We ran hybrid DFT (HSE06) on an In-site vacancy near the interface of Al2O3 atop In-terminated InP(001) (0.2 Å into the InP from interface 1, the upper cation-terminated (001) face of InP against Al2O3, at a site bonded to 3 O + 2 P) (remark: one site in one model; a metastable level; the defect moves or rebonds away from this site; includes a wider rearrangement of the stack; this method missed its lab check) and found that its transition level above valence band of InP (+2/+1) is 0.02 eV, its transition level below conduction band of InP (+2/+1) is 1.30 eV, its transition level above valence band of amorphous Al2O3 (+2/+1) is 1.73 eV and its transition level below conduction band of amorphous Al2O3 (+2/+1) is 3.70 eV.